DFT results

DFT-r2SCAN gives D022 TaPd₃ (I4/mmm) a temperature coefficient of resistance (TCR) at 300 K of 0.36 % per K, a volume resistivity at 77 K of 1.6 μΩ·cm, a resistivity of a 8 nm nanowire along the most favorable of the three axes at 300 K of 22 μΩ·cm, a current-weighted carrier mean free path ℓ (300 K) of 16 nm, a Drude momentum relaxation time at 300 K of 24 fs and an electron thermal conductivity ke at 300 K (WF law) of 74 W/(m K).

r2SCAN+rVV10 predicts that AgInSeS (I2₁2₁2₁) has a convex hull distance ΔE_hull of 5 meV atom⁻¹, a cohesive energy of 3.42 eV per atom and a ρ of 5.37 g/cm3.

r2SCAN + SOC gives n-type conduction in V₂Te₂O₉ (Fdd2) (remark: The electrons are so heavy that they may hop rather than move in bands, which the calculation assumes) a S (900 K, doping 1e+18 cm⁻³) of -812 μV/K, a S (900 K, doping 1e+19 cm⁻³) of -614 μV/K, a S (900 K, doping 1e+20 cm⁻³) of -416 μV/K and a S (900 K, doping 1e+21 cm⁻³) of -216 μV/K.

DFT-r2SCAN predicts that rock-salt CaS (Fm-3m) (at 600 K) has a frequency at which the normalised accumulated lattice thermal conductivity for 100 nm crystallites reaches 50% of 140 cm^-1 and a frequency at which the normalised accumulated lattice thermal conductivity for 100 nm crystallites reaches 90% of 222 cm^-1.

DFT-r2SCAN gives BaSr₄Au₂O₈ (I4/mmm) a mean phonon frequency ⟨ω⟩ for Ba atoms of 108 cm^-1, a mean phonon frequency ⟨ω⟩ for Sr atoms of 135 cm^-1, a mean phonon frequency ⟨ω⟩ for Au atoms of 148 cm^-1 and a mean phonon frequency ⟨ω⟩ for O atoms of 375 cm^-1.

DFT-r2SCAN predicts that Ca₂ZnO₃ (Cmc2₁) (at 300 K) has a κ_lat of 11 W/(m K), a phonon thermal conductivity of the isotopically pure crystal of 12 W/(m K), a lattice thermal conductivity of a polycrystal with 100 nm grains of 7.4 W/(m K), a lattice contribution to the thermal diffusivity of 4.9 mm²/s, a CV/V of 2.33 MJ/(m³ K) and a specific-heat-weighted anharmonic phonon linewidth in percent of frequency of 2.1.

DFT-r2SCAN gives chopinite magnesium phosphate (P2₁/c) (at 300 K) a frequency at which the normalised accumulated lattice thermal conductivity for 100 nm crystallites reaches 50% of 105 cm^-1 and a frequency at which the normalised accumulated lattice thermal conductivity for 100 nm crystallites reaches 90% of 228 cm^-1.

DFT-r2SCAN predicts that Ge(PO₄)F (Pnma) (at 600 K) has a cubic-to-harmonic force ratio in percent at classical thermal displacements of 17, a 100 × τ_4ph⁻¹/τ_total⁻¹ for heat-carrying modes of 19 and a tunnelling contribution as a percentage of thermal conductivity of 18.